Simulation summary

formula & space group & system & theory & longest distance from H to its first shell of neighbours [Å] & change in volume [%] \\
\hline
Ge$_2$H$_4$O$_2$SSe & Pc & at 1 gigapascals & HSE06+D3 & 1.518 & -6.034 \\